DFT results

* NiPt$_{2}$Zn (No. 65): DFT (r2SCAN) perceptual lightness L* 82, a* coordinate in CIELAB color space 1, b* value 0.00, chroma (C*$_{ab}$) 1
* MgNiCu (Imma): DFT (r2SCAN) perceptual lightness L* 84, a* coordinate in CIELAB color space 1, b* value 4, chroma (C*$_{ab}$) 4
* Pd$_{5}$AgZn$_{4}$ (No. 123): DFT (r2SCAN) perceptual lightness L* 81, a* coordinate in CIELAB color space 3, b* value 7, chroma (C*$_{ab}$) 8
* Ti$_{2}$V$_{2}$Co (No. 139): DFT (r2SCAN) perceptual lightness L* 80, a* coordinate in CIELAB color space 2, b* value 5, chroma (C*$_{ab}$) 5
* Zr$_{4}$Rh$_{5}$Ir (No. 12): DFT (r2SCAN) perceptual lightness L* 77, a* coordinate in CIELAB color space 2, b* value 2, chroma (C*$_{ab}$) 3
* Y2NiGa3 (Cm): DFT (r2SCAN) perceptual lightness L* 75, a* coordinate in CIELAB color space 2, b* value 1, chroma (C*$_{ab}$) 2
* CoZnAs (No. 129): DFT (r2SCAN) perceptual lightness L* 69, a* coordinate in CIELAB color space -1, b* value 4, chroma (C*$_{ab}$) 4
* CoNiGa$_{2}$ (No. 123): DFT (r2SCAN) perceptual lightness L* 70, a* coordinate in CIELAB color space 2, b* value -2, chroma (C*$_{ab}$) 3
* BaMgPt$_{2}$Ga$_{2}$ (No. 164): DFT (r2SCAN) perceptual lightness L* 81, a* coordinate in CIELAB color space -4, b* value 15, chroma (C*$_{ab}$) 16
* Nb4Ru5Al (P4/mmm): DFT (r2SCAN) perceptual lightness L* 80, a* coordinate in CIELAB color space -1, b* value -1, chroma (C*$_{ab}$) 2
* Ca$_{2}$YAl$_{9}$ (No. 166): DFT (r2SCAN) perceptual lightness L* 85, a* coordinate in CIELAB color space 1, b* value 1, chroma (C*$_{ab}$) 2
* MgCo2B2 (Fddd): DFT (r2SCAN) perceptual lightness L* 73, a* coordinate in CIELAB color space 6, b* value 5, chroma (C*$_{ab}$) 8